Calculated properties

formula	symmetry	functional	formation enthalpy [eV atom⁻¹]
MoMn<sub>2</sub>GeN	P4/mmm	r2SCAN	-0.27
Hf3CoB7	Cmcm	r2SCAN	-0.83
AgCoScF6	P-31c	r2SCAN+U	-2.90
Ba<sub>8</sub>Au<sub>3</sub>In<sub>2</sub>	Cmmm	r2SCAN	-0.52
Cs<sub>4</sub>KPu<sub>3</sub>Cl<sub>12</sub>	Im-3m	r2SCAN+U	-2.33
Ti<sub>2</sub>MnCo	P4/mmm	r2SCAN	-0.29
YPdAg	Cmcm	r2SCAN	-0.64
CoVSe<sub>3</sub>	Ama2	r2SCAN+rVV10	-0.53
Sr<sub>2</sub>AuGa<sub>3</sub>	P-6m2	r2SCAN	-0.63
Ti<sub>6</sub>GaAs<sub>2</sub>	P-62m	r2SCAN	-0.78
Nb2RuGa3	P63/mmc	r2SCAN	-0.41
AuSbSe	Pm	r2SCAN	-0.10
Au<sub>4</sub>SnSb<sub>2</sub>	C2/c	r2SCAN	-0.01
Hf6CuAl2	P-62m	r2SCAN	-0.27
Pd9AgAl2	P4/mmm	r2SCAN	-0.41
Au<sub>8</sub>ZnAl<sub>2</sub>	P-1	r2SCAN	-0.23